1. orthorhombic NiSb₂(101)/rhombohedral CuAlO₂(011̄2) junction: r2SCAN+rVV10 minimum interfacial distance 2.91 Å, interface dipole 0.156 eV
2. P63/mcm Ti5Si3(0001) on Fd-3m C(111): r2SCAN+rVV10 minimum interfacial distance 2.01 Å
3. cubic TiC(100)/hexagonal CaAgP(101̄0) junction: r2SCAN+rVV10 minimum interfacial distance 1.85 Å, interface dipole 0.891 eV
4. tetragonal ZrH₂(101)/cubic AlAs(110) junction: r2SCAN+rVV10 minimum interfacial distance 2.06 Å, interface dipole -0.499 eV
5. cubic LuRh₂(111)/monoclinic CaAl₄O₇(100) junction: r2SCAN+rVV10 minimum interfacial distance 2.04 Å, interface dipole 0.0884 eV
6. Im-3m Mo(100) on I41/a HfGeO4(001): r2SCAN+rVV10 minimum interfacial distance 2.02 Å, interface dipole -1.07 eV
7. cubic Ni(110)/cubic CaO(100) junction, fit 2: r2SCAN+rVV10 minimum interfacial distance 2.06 Å, interface dipole 2.22 eV
8. cubic Ag(100)/monoclinic Y₂SiO₅(101̄) junction: r2SCAN+rVV10 minimum interfacial distance 2.29 Å, interface dipole 0.0529 eV
9. cubic Nb(111)/trigonal Mg₄Ta₂O₉(0001) junction: r2SCAN+rVV10 minimum interfacial distance 2.16 Å, interface dipole 1.78 eV
10. Fm-3m Fe3Al(111) on R-3c Al2O3(0001): r2SCAN+rVV10 minimum interfacial distance 2.11 Å, interface dipole 1.01 eV
11. cubic PrHg(100)/cubic LiF(100) junction: r2SCAN+rVV10 minimum interfacial distance 2.80 Å, interface dipole 1.99 eV
12. Im-3m Ta(110) on I4/mmm Sr4P2O(101): r2SCAN+rVV10 minimum interfacial distance 2.56 Å, interface dipole 3.84 eV
13. Fm-3m Al(100) on F-43m AlAs(100), fit 2: r2SCAN+rVV10 minimum interfacial distance 2.60 Å, interface dipole -0.369 eV
14. cubic PrPt₂(110)/orthorhombic LaAsTe(001) junction: r2SCAN+rVV10 minimum interfacial distance 2.44 Å, interface dipole 0.238 eV
15. tetragonal TiAl(110)/orthorhombic PbZrO₃(001) junction, fit 2: r2SCAN+rVV10 minimum interfacial distance 1.87 Å, interface dipole 1.44 eV
16. hexagonal NbN(101̄0)/orthorhombic MgB₇(010) junction: r2SCAN+rVV10 minimum interfacial distance 1.60 Å, interface dipole 2.42 eV
17. hexagonal NdGa₂(101̄2)/cubic RbCaF₃(100) junction: r2SCAN+rVV10 minimum interfacial distance 2.49 Å, interface dipole 2.26 eV
18. cubic LaSe(100)/trigonal SrMg₂N₂(0001) junction: r2SCAN+rVV10 minimum interfacial distance 2.57 Å, interface dipole 0.875 eV
19. orthorhombic HfSi(210)/rhombohedral CaPtF₆(101̄1) junction: r2SCAN+rVV10 minimum interfacial distance 1.75 Å, interface dipole -1.60 eV
20. tetragonal Pt₂Si(112)/cubic YPtSb(110) junction: r2SCAN+rVV10 minimum interfacial distance 2.45 Å, interface dipole 1.67 eV
21. orthorhombic WP₂(021)/tetragonal ZnSiAs₂(100) junction: r2SCAN+rVV10 minimum interfacial distance 2.21 Å, interface dipole 0.975 eV
22. hexagonal Ni₃N(0001)/cubic CaO(100) junction: r2SCAN+rVV10 minimum interfacial distance 1.93 Å, interface dipole 3.45 eV
23. Fm-3m Ag(100) on P213 FeSi(100): r2SCAN+rVV10 minimum interfacial distance 2.45 Å, interface dipole -0.381 eV
24. cubic C(111)/orthorhombic InS(010) junction: r2SCAN+rVV10 minimum interfacial distance 1.86 Å